Compound & Space group & Case & Functional & Result \\
\hline
HfZrS & C2/m & - & DFT (r2SCAN) & average Bader volume of Hf 20.4 Å³; average Bader volume of Zr 18.7 Å³; average Bader volume of S 20.4 Å³ \\
TlBiMnF$_6$ & P$\bar{3}$1c & - & r²SCAN+U & hole effective mass in the ab plane 5.7 m_0; hole effective mass along [001] 5.1 m_0 \\
Pd$_8$Al$_2$Sn & Immm & - & DFT (r2SCAN) & Pd 4d projected DOS at the Fermi level (states/eV per Pd atom) 0.21; Al 3p projected DOS at the Fermi level (states/eV per Al atom) 0.31; Sn 5s projected DOS at the Fermi level (states/eV per Sn atom) 0.090; Sn 5p projected DOS at the Fermi level (states/eV per Sn atom) 0.33 \\
Mn$_2$Pd$_2$Au & C2/m & - & DFT (r2SCAN) & unscreened plasma frequency 4.12 eV; root-mean-square Fermi velocity 5.67 ×10⁵ m/s; resistivity–mean free path product (ρλ) 17.4 ×10⁻¹⁶ Ω m²; lowest free-carrier plasma energy 3.23 eV; plasma frequency along the direction where it is highest 5.10 eV; resistivity scaling figure of merit ρλ for the best axis 11.7 ×10⁻¹⁶ Ω m² \\
Ni$_4$IrPd & P4/mmm & - & DFT (r2SCAN) & net magnetic moment μ 0.66 μB per atom \\
La$_3$Ir$_2$In$_4$ & P$\bar{6}$ & 193Ir Mössbauer resonance & DFT (r2SCAN) & mean IS (vs. metallic Ir) 0.99 mm/s \\
NH$_3$ (anhydrous ammonia) & P2$_1$3 & - & r²SCAN+rVV10 & electron DOS effective mass 0.50 m_0; conduction band effective density of states N$_c$ at 300 K 9e+18 per cm³; energy offset of the second conduction band from the first 2.58 eV; valence-band hole effective mass 5.8 m_0; hole DOS effective mass 5.0 m_0; effective density of states in the valence band at 300 K 2.8e+20 per cm³ \\
Na$_3$Sb$_3$O$_6$(AsO$_4$)$_2$ & P2$_1$/c & - & DFT (r2SCAN) & C11 191 GPa; C12 19.7 GPa; C13 51.5 GPa; C22 226 GPa; C23 65.5 GPa; C33 172 GPa \\
BaCd(SeO$_4$)$_2$ & R$\bar{3}$ & - & DFT (r2SCAN) & hole effective mass in the ab plane 4.1 m_0; hole effective mass along [001] 15 m_0 \\
marcasite lithium superoxide & - & - & DFT (r2SCAN) & O 2p orbital occupancy per atom 4.3; centroid of the occupied O 2p PDOS (E$_{VBM}$ = 0) -4.78 eV \\
Mo$_6$Fe$_3$PtN$_2$ & P2$_1$ & - & DFT (r2SCAN) & electronic DOS at the Fermi energy 0.54 per eV per atom \\
C$_{34}$H$_{28}$CoN$_4$O$_{10}$ & P$\bar{1}$ & - & r²SCAN+rVV10 & ΔH$_f$ -0.28 eV atom⁻¹ \\